Computed values

Co-Ag-Cu compound Co₂Ag₂Cu₃ in No. 160, at 6 GPa | r²SCAN | net magnetic moment μ 0.52 μ_B/atom
Mn-Co-Pd compound MnCo₃Pd in No. 44 | PBEsol (remark: doubtful) | net magnetic moment μ 0.51 μ_B/atom
manganese rhodium cobalt silicide MnRhCoSi in No. 216, -3% biaxial strain in the (001) plane | TM | net magnetic moment μ 1.25 μ_B/atom
silver iron manganese selenide AgFe₄MnSe₈ in No. 216 | r²SCAN (remark: not the ground state) | net magnetic moment μ 1.12 μ_B/atom
Co-Au-Ag-In compound CoAu₂AgIn₂ in No. 160 | PBEsol (remark: doubtful: it relaxed to a cell whose proportions differ from the given one's by over 8%) | net magnetic moment μ 0.27 μ_B/atom
SrCa₂CuSi₂O₈ in No. 164 | MVS | net magnetic moment μ 0.07 μ_B/atom
Mn-Fe compound MnFe₃ in No. 51, +4.5% uniaxial strain along [100], other dimensions held | r²SCAN | net magnetic moment μ 2.83 μ_B/atom
Ca2CoZnO6 in C2/m, on the lattice of Ca2IrZnO6 | PBEsol | net magnetic moment μ 0.30 μ_B/atom
CoPd in R-3m, at 9 GPa | r2SCAN-L | net magnetic moment μ 1.06 μ_B/atom [experiment: CoPd (phase not stated) at ambient pressure: saturation moment per atom = 1.16 μB]
Ce-Ni-In compound CeNi₂In in No. 225, on the lattice of CeAu2In | optPBE-vdW | net magnetic moment μ 0.00 μ_B/atom
Hf-Cr-Zn compound HfCr₄Zn₃ in No. 123 | r²SCAN (remark: not the ground state) | net magnetic moment μ 1.64 μ_B/atom
CdCr2VO6 in R3 | r²SCAN | net magnetic moment μ 0.70 μ_B/atom
lead manganese fluoride PbMn₂F₆ in No. 162, spins alternating (0001) planes | optB88-vdW | net magnetic moment μ 0.00 μ_B/atom
Ti-Mo-Cu compound Ti₄MoCu₃ in No. 123, -0.8% uniaxial strain along [100] | r²SCAN | net magnetic moment μ 0.29 μ_B/atom
Co-Pt-Ni compound Co₄Pt₃Ni₃ in No. 156 | r²SCAN | net magnetic moment μ 1.13 μ_B/atom
Co-Au-Ni compound CoAu₂Ni₂ in No. 107, on the lattice of CoPd2Ni2 | HSE12 | net magnetic moment μ 0.79 μ_B/atom